Within DFT (r2SCAN), AuY₂ in Pnma is found to have a G of 24.4 GPa, a Young modulus of 65.4 GPa, a Poisson's ratio of 0.34, a theoretical density of 7.85 g/cc, a bulk modulus of 66.1 GPa and a universal anisotropy factor AU of 0.99.
Cs3Pb2I2Cl5 in I4/mmm was studied in hybrid DFT (HSE06), where its calculated bandgap equals 2.97 eV.